harmonic transition-state theory on rev-vdW-DF2 gives CH$_2$CC* → CH$_2$* + C2* on Mo(111) (remark: this method missed its lab check on barriers) a log10 of the forward rate constant in s⁻¹ (200 °C) of 4.7, a log10 of the forward rate constant in s⁻¹ (300 °C) of 6.2, a log10 of the forward rate constant in s⁻¹ (400 °C) of 7.2 and a log10 of the backward rate constant in s⁻¹ (300 °C, per site at unit coverages) of 4.6.